Calculated properties

BaWF6 (Fm-3m), +1% uniaxial strain along [001] / r2SCAN / volume: 23.8 Å³ per atom
FePt2Ni (P4/mmm), -2.25% uniaxial strain along [001] / MACE-MPA-0 (machine-learned potential) / lowest optical phonon at the zone centre (negative if imaginary): 111.4 cm⁻¹